{"formula": "the gas-phase dissociation CF3OCF3 → CF3OCF2 + F", "case": "parent molecule: bis(trifluoromethyl) ether", "xc": "r²SCAN-D4//ωB97X-D3(BJ)", "remark": "not checked against measurements", "BDE(0 K) [eV]": 5.25}